{"formula": "CrVO4-type titanium(III) orthophosphate", "sg": "Cmcm, orthorhombic", "case": "gap: HSE06, wavelength: 193, thickness: 500", "xc": "r²SCAN+U with independent particles and HSE06's gap", "abs. coeff. (193 nm) [per μm]": 36.11, "theoretical maximum solar cell efficiency for a film 500 nm thick [%]": 1.0, "IPA optical dielectric constant": 3.29, "Abbe number": 35.4}